C14H18Cu2N2O14 (01-1) (P-1, No. 2), top layer H (out of HO), then HO, 2 H, 2 H, O (out of HO) and H; r2SCAN+rVV10; calculated band gap at the surface 1.47 eV